Calculations on polar o-HfO₂ with 6.25% of the cations replaced by Ti (film orientation (111), +1% biaxial strain, Hf₃₀Ti₂O₆₄ simulation cell, one quasi-random structure) with r2SCAN+rVV10 yield a Q_Bader(Ti), mean of 2.36 e, a Q_Bader(Hf), mean of 2.73 e and a Q_Bader(O), mean of -1.35 e.